Compound; Space group; Method; Bulk modulus [GPa]
Sr2InSbO6; P21/c; DFT-r2SCAN; 153
Ba3O9Rh2W; P63/mmc, #194; DFT-r2SCAN; 144
AgGaO4Pd; Imma, #74; DFT-r2SCAN; 163
Hf2Ni2Pd2Sb4Zr; Pm, #6; DFT-r2SCAN; 115